Mg4Hf4SbAs3 (Amm2) was studied in HSE06, where its electronic DOS in a window of about ±0.4 eV centered on the Fermi energy equals 0.355 states/eV per atom and its mixing energy relative to MgHfSb and MgHfAs in the I4/mmm structure equals 14.71 meV/atom.